Calculated properties

* (2×1)-O phase on Mo(110), with half a monolayer of O in threefold hollow sites, one impact of a neutral 25 eV Ar atom, incident along the normal, on a line that passes 0.97 Å from Mo 0.1 Å below the top and 1.70 Å from Mo at the top, slab at 0 K: r2SCAN molecular dynamics (remark: not checked against measurements; one trajectory, not a mean) KE of reflected Ar 7.45 eV, E<sub>out</sub>/E<sub>in</sub> for reflected Ar 29.8 %, Ar reflection angle (from the surface normal) 27 degrees, total scattering angle of reflected Ar with respect to the incident beam direction 153 degrees
* chlorinated monoclinic HfO<sub>2</sub>(-111) with 2.3 terminal Cl per nm² and 6.9 bridging Cl per nm², one impact of a neutral 50 eV Ar atom, incident along the surface normal, on a trajectory passing 0.48 Å from the Cl atom 1.1 Å above the top and 1.72 Å from the Hf atom 0.6 Å below the top, substrate at 0 K: r2SCAN molecular dynamics (remark: not checked against measurements; one trajectory, not a mean) KE of reflected Ar 3.01 eV, E<sub>out</sub>/E<sub>in</sub> for reflected Ar 6.0 %, Ar reflection angle (from the surface normal) 9 degrees, total scattering angle of reflected Ar with respect to the incident beam direction 171 degrees
* Ge(100)-(2×1), with one Cl on each dimer atom, one impact of a neutral 25 eV Ar atom, incident along the normal, on a line that passes 0.90 Å from Cl 2.0 Å above the top and 0.65 Å from Ge at the top, slab at 0 K: r2SCAN molecular dynamics (remark: not checked against measurements; one trajectory, not a mean) KE of reflected Ar 2.16 eV, E<sub>out</sub>/E<sub>in</sub> for reflected Ar 8.6 %, Ar reflection angle (from the surface normal) 35 degrees, total scattering angle of reflected Ar with respect to the incident beam direction 145 degrees
* clean TiN(100) surface, one impact of a neutral 50 eV Ar atom, incident along the normal, aimed at a point 0.1 Å from the highest Ti atom, on a line that passes 0.10 Å from Ti 0.2 Å below the top and 0.10 Å from N 2.2 Å below the top, slab at 0 K: r2SCAN molecular dynamics (remark: not checked against measurements; one trajectory, not a mean) KE of reflected Ar 4.04 eV, E<sub>out</sub>/E<sub>in</sub> for reflected Ar 8.1 %, Ar reflection angle (from the surface normal) 11 degrees, total scattering angle of reflected Ar with respect to the incident beam direction 169 degrees